Calculated properties

crystal; space group; system; method; remark; result
zinc-blende SiGe; F-43m; interstitial Cr, an ordered alloy, charge +1, spin 5/2, about Td symmetry, nucleus: Cr with 4 Si at 2.51 Å and 6 Ge at 2.81 to 2.82 Å, part of the defect and with the most spin; DD-PBE0 on HSE06 geometries; "transition-metal guests' couplings missed their lab check; the orbital term is left out, and may be large"; "isotropic component of the chromium-53 hyperfine tensor 15.9 MHz; axial part (A∥ − A_iso)/2 of the ⁵³Cr hyperfine tensor 0.00 MHz"
amorphous ZrO2 on amorphous SiO2; -; "O atom (bonded to 2 Si at 1.70 to 1.73 Å and 1 Zr at 2.31 Å; 3.8 Å from the defect's centre; 0.2 Å into the amorphous ZrO2 from the interface) at an O vacancy (charge +2; 3.1 Å into the amorphous SiO2 from the interface) in a stack"; HSE06 ΔSCF; "atoms' shifts narrowly missed their lab check; one small model of the interface"; O 1s CLS vs. mean BE inside defect-free a-ZrO₂ 2.68 eV
N-for-O substitution in amorphous In-Zn oxide with 5 In to every 1 Zn; -; averaged over sites; HSE06; "a learned potential made the glass; not checked against measurements, and a related check on crystals missed; a single hole may be bound too weakly"; "donor ionization energy (0/1+) 0.07 eV; (1−/0) acceptor level below the conduction band 0.22 eV"
hydroxylated (001) surface of anatase TiO₂ with 4.7 terminal OH groups per nm²; -; "O atom (in C11H19O2Ti; bonded to C and Ti) of the adsorbed product of the step O-Ti(C5Me5)(OMe)2* + H2O → O-Ti(C5Me5)(OH)(OMe)* + MeOH (earlier: Ti(C5Me5)(OMe)3 binds at O-H and loses OMe as MeOH), areal coverage of 0.78 per square nanometer"; r²SCAN ΔSCF on r²SCAN+rVV10 geometries; "its lab check passed, but had no case like this; the real surface's full reconstruction is left out; the product may have lower forms"; "O 1s binding energy (referenced to the vacuum level of the adsorbate-free surface, calibrated to one measured line) 536.93 eV; E_B(O 1s) − E_B(substrate O 1s) 1.28 eV; O 1s XPS shift due to initial-state effects, measured from the substrate's own peak 0.36 eV; relaxation contribution to the O 1s chemical shift with respect to the substrate peak 0.92 eV"
gaseous TiCpF3; -; name: (cyclopentadienyl)trifluorotitanium; G0W0@ωB97X-D3(BJ)//ωB97X-D3(BJ); not checked against measurements; "negative of the energy of occupied level 7 relative to vacuum, counted from the highest, degenerate levels grouped 15.0 eV; negative of the energy of occupied level 8 relative to vacuum, counted from the highest, degenerate levels grouped 15.2 eV; negative of the energy of occupied level 9 relative to vacuum, counted from the highest, degenerate levels grouped 15.4 eV; negative of the energy of occupied level 10 relative to vacuum, counted from the highest, degenerate levels grouped 18.5 eV; negative of the energy of occupied level 11 relative to vacuum, counted from the highest, degenerate levels grouped 19.0 eV; negative of the energy of occupied level 12 relative to vacuum, counted from the highest, degenerate levels grouped 23.6 eV"
thermal ALD MoSi₂ from MoI₄ + SiH₃N(CH₃)₂ (in that order) on Mo/Si-terminated tetragonal MoSi₂(110); -; doses: 10 Pa for 2 s then 100 Pa for 10 s, with 5 s purges; a mean-field microkinetic model on optB88-vdW//rev-vdW-DF2 (worse than guessing on published processes); "this model missed its lab check; growth from the precursor alone may be false; some by-products' volatility is assumed; saturation is unsure, as dense layers rebuild the surface; no growth of MoSi2; that may be false, as this functional puts deposition too far uphill"; "net Mo gain per ALD cycle at a substrate temperature of 100 °C 0.00 atoms/nm²; net Si gain per ALD cycle at a substrate temperature of 100 °C 0.00 atoms/nm²"
distorted, bare (100) slab of cubic TaN; -; intact adsorbed Zr(NEtMe)4, areal coverage of 0.65 per square nanometer; r²SCAN on r²SCAN+rVV10 geometries; "the thin slab distorts; the surface is metastable, as it has a lower form"; surface work function in the presence of the adsorbate 2.42 eV
β-Si₃N₄(0001) with surface densities of 6.0 nm⁻² for NH₂ and 6.0 nm⁻² for NH; -; band of the Si-N stretch of NH2 bonded to Si (one mode per cell) at the reacting site before the step N-Hf(NH2)(NMe2)2* + NH3 → N-Hf(NH2)2(NMe2)* + HNMe2 (earlier: Hf(NMe2)4 binds at N-H and loses NMe2 as HNMe2, then NH3 replaces the grafted group's NMe2 with NH2, releasing HNMe2), 1.5 nm² supercell; PBEsol; such values missed their lab check in r2SCAN+rVV10; ν̃_harm 858 cm⁻¹
Al(N(CH₃)₂)F* → Al(N(CH₃)₂)* + F* on the Al/Ru-terminated RuAl(110) surface; -; -; harmonic transition-state theory on optB88-vdW//rev-vdW-DF2; the same calculation in rev-vdW-DF2 missed its lab check on barriers; "log10 of the forward rate coefficient in s⁻¹ at 200 °C 4.3; log10 of the forward rate coefficient in s⁻¹ at 300 °C 5.9; log10 of the forward rate coefficient in s⁻¹ at 400 °C 7.1; lg(k_rev/s⁻¹) at 300 °C, site-normalised, unit coverages 12.7"
amorphous InGaZnO_x (In/Ga/Zn molar ratio 10/1/1); -; "O atom (bonded to 3 In and 1 Ga; 3.95 Å from the defect) at interstitial H (charge +1; as a hydroxyl; nearest metals Zn at 2.5 Å, In at 2.8 Å, In at 2.9 Å, In at 3.0 Å and In at 3.0 Å)"; r2SCAN; "not checked against measurements; a learned potential made the glass; the structure isn't a minimum in HSE06; includes a lasting rearrangement of the glass; without the cell's charged background, about 0.2 eV higher per unit of positive charge; with the core hole its sign may differ"; "O 1s binding energy shift without final-state effects, relative to the O average in the defect-free film 0.17 eV; initial-state ΔBE(O 1s) vs. the same atom without the defect -0.36 eV"
gas-phase protolysis MnCp2 + PH3 → Mn(PH2)Cp + CpH; -; -; transition-state theory with Eckart tunneling on ωB97M-V//ωB97X-D3(BJ); "this method missed its lab check on rates; a ground state's spin is unsure"; "log10 P_rxn (per collision, T = 100 °C, high-pressure limit) -18.4; log10 P_rxn (per collision, T = 200 °C, high-pressure limit) -15.4; log10 P_rxn (per collision, T = 300 °C, high-pressure limit) -13.4; log10 P_rxn (per collision, T = 400 °C, high-pressure limit) -12.0"
interstitial oxygen near the SiO₂/Si(001) heterointerface; -; Δz = 0.4 Å into Si from interface 1, 2 Si bonded in the +2 state, 2 Si in the -2 state; HSE06; "one site in one model; the defect moves or rebonds away from this site; its depth differs with its charge"; "net spin polarization N↑ − N↓ in charge state +2 0.00 μB; d(O–Si), shortest bond of the O atom, q = +2 1.619 Å; IAO charge of the O atom, charge state +2 -0.86 e"